Calculated properties

MgO (space group Fm-3m), interstitial Au by DD-RSH-CAM -> closest gold–oxygen distance, charge state +3 1.89 angstrom, closest gold–oxygen distance, charge state +1 1.94 angstrom, closest gold–oxygen distance, charge state 0 2.23 angstrom
bixbyite Y$_{2}$O$_{3}$, gold dopant on an yttrium site, 24d site, 6-fold O coordination, mean distance 2.28 Å by hybrid DFT (HSE06) (remark: this charge state isn't settled) -> closest gold–oxygen distance, charge state +3 2.00 angstrom, distance of the Au atom from the lattice site, charge +3 0.82 angstrom